lanthanum gallium carbide La3GaC (space group C2/m) by r2SCAN meta-GGA -> local magnetic moment on C -0.04 μB
thallium cerium yttrium sulfide Tl4CeY3S8 (space group R-3m) by r2SCAN+rVV10 -> local magnetic moment on Ce 0.99 μB
barium calcium plutonium chloride BaCa2PuCl8 (space group P2/m) by r2SCAN+rVV10 -> local magnetic moment on Pu 5.43 μB
radium americium tin oxide Ra2AmSnO6 (space group Fm-3m) by r2SCAN meta-GGA -> local magnetic moment on Am 4.58 μB, local magnetic moment on O -0.03 μB